Task: estimate the r2SCAN+rVV10//rev-vdW-DF2 result for Ru(CH3C(CH)C(CH2)CH3) adsorbed on Ru(0001) (remark: the same calculation in rev-vdW-DF2 missed its lab check).
Answer: formation energy (against Ru(s), CH4(g) and H2(g)) 5.58 eV

Task: estimate the CCSD(T)//ωB97X-D3(BJ) result for dissociative electron ionisation of an isolated TiO(OH) molecule into Ti(OH)⁺, atomic oxygen and 2 outgoing electrons (remark: not checked against measurements; some of this molecule's thresholds have a large triples correction).
Answer: thermochemical threshold energy at 0 K 13.62 eV